Simulation summary

[r2SCAN+rVV10] EuS35TiW17 (space group P3m1, #156) (remark: the magnetic order is undecided): net moment = 0.13 μB per atom
[r2SCAN meta-GGA] GePa (space group Pnma, #62): net moment = 0.00 μB per atom
[HSEsol] Ag8AtBiIn8S7Te7 (space group P1, #1): net moment = 0.00 μB per atom
[r2SCAN+rVV10] Bi3In4Te7 (space group R-3m): net moment = 0.00 μB per atom
[r2SCAN meta-GGA] AlSc12Se16 (space group P-4m2, #115): net moment = 0.00 μB per atom
[rev-vdW-DF2] BiSn5Se6 (space group Amm2): net moment = 0.00 μB per atom
[r2SCAN+rVV10] Cu4Sc3Te6 (space group C2/m, #12): net moment = 0.00 μB per atom
[r2SCANh] Be5Cd23S30Tl2 (space group P1, #1): net moment = 0.00 μB per atom
[r2SCAN+rVV10] Li2HoYTe4 (space group P3m1) (remark: 4f moments left out): net moment = 0.00 μB per atom
[HSE06 hybrid DFT] Hf3O32Ti12W (space group P1, #1): net moment = 0.00 μB per atom
[r2SCAN+rVV10] Sc2Te6Zr3 (space group P-3m1, #164): net moment = 0.00 μB per atom
[r2SCAN+rVV10] Bi2CuLa (space group P4/nmm, #129): net moment = 0.00 μB per atom
[r2SCAN meta-GGA] MgHgO2 (space group R-3m): net moment = 0.00 μB per atom
[r2SCAN+U] Ca8Mn7O48Si17 (space group P1, #1) (remark: the magnetic order is undecided): net moment = 0.06 μB per atom
[r2SCAN meta-GGA] As49La4Rh3Ru12 (space group R-3, #148): net moment = 0.00 μB per atom
[r2SCAN+rVV10] Ag5InTe4 (space group P-42m): net moment = 0.00 μB per atom
[r2SCAN+rVV10] Al7As3P2S3 (space group Pmc21): net moment = 0.00 μB per atom
[r2SCAN+rVV10] Au7F48HgSb7Tc (space group P-1, #2) (remark: the magnetic order is undecided): net moment = 0.05 μB per atom
[r2SCAN meta-GGA] zirconia (ZrO2) (space group Pbcn, #60): net moment = 0.00 μB per atom
[r2SCAN meta-GGA] MgSiSm (space group P-62m, #189) (remark: 4f moments left out): net moment = 0.29 μB per atom
[r2SCAN meta-GGA] Ag2Pd2O7 (space group Pmmm): net moment = 0.06 μB per atom
[r2SCAN meta-GGA] Cu4Hf3Sn4 (space group I-42m, #121): net moment = 0.00 μB per atom
[r2SCAN meta-GGA] AlC2Hf3 (space group C2/m, #12): net moment = 0.00 μB per atom
[r2SCAN+U] Cu2Ti5O11 (space group C2/m): net moment = 0.00 μB per atom